First-principles data

At the RPBE level, Th at the coincidence interface of Ir(111) with Ta-terminated WC-type TaN(0001) (one solute atom per 1.02 nm², matched at 16:13 surface cells, rotated by 13.9°, TaN strained by 2.7% and 2.7%) (remark: not checked against measurements; an idealized interface, with no sites tried inside the TaN) shows a segregation energy from a substitutional site in bulk Ir (negative if bound) (most stable site) of -0.63 eV.
According to scalar-relativistic MP2, a two-atom system of uncharged Ni and Tc in free space (lowest-energy state found, with respect to the isolated atoms) (remark: not checked against measurements; less sure, as one determinant describes the pair poorly; far from CCSD(T), as second order isn't enough) has an interaction energy (1.3 Å apart) of 20.67 eV, an interaction energy (1.4 Å apart) of 10.26 eV and an interaction energy (1.6 Å apart) of 1.503 eV.
According to transition-state theory on ωB97M-V//r²SCAN+rVV10, the reaction O-Mg(C5H5)* + NH3 → O-Mg(NH2)* + CpH (co-reactant's ligand exchange; following O-H* + MgCp2 → O-Mg(C5H5)* + CpH; the grafted Mg is bonded to one O and one OH of the surface) on OH-terminated α-cristobalite SiO₂(101), 4.9 single SiOH/nm² (1.63 nm² surface cell) (remark: r2SCAN+rVV10 missed its lab check on barriers) has a log10 of the rate of crossing the barrier in s⁻¹ (from the gas at 1 Torr, per free site, 200 °C) of -3.3, a log10 of the rate of crossing the barrier in s⁻¹ (from the gas at 1 Torr, per free site, 300 °C) of -2.4, a log10 of the rate of crossing the barrier in s⁻¹ (from the gas at 1 Torr, per free site, 400 °C) of -1.7, a log10 of the rate constant of crossing the barrier in s⁻¹ (from the adsorbed state, 100 °C) of -7.5, a log10 of the rate constant of crossing the barrier in s⁻¹ (from the adsorbed state, 200 °C) of -3.2 and a log10 of the rate constant of crossing the barrier in s⁻¹ (from the adsorbed state, 300 °C) of -0.4.
At the HSE06 (partly with r²SCAN force constants) + T-matrix and Boltzmann transport level, Ti on C's site in 4H-SiC in P63mc (4H polytype, hexagonal (h) C site, charge +2, Ti relaxed off the site, like an interstitial beside a vacancy, no free-carrier scattering, averaged over directions) (remark: the same calculation in r2SCAN missed its lab check on dopants that give free carriers; the defect's scattering is probably a little low; from a small supercell, whose images affect the defect strongly) shows a threshold defect concentration (lowering the lattice thermal conductivity at 300 K by 10%) of 2.1e+18 cm⁻³ and a threshold defect concentration (lowering the lattice thermal conductivity at 300 K by 50%) of 3.6e+19 cm⁻³.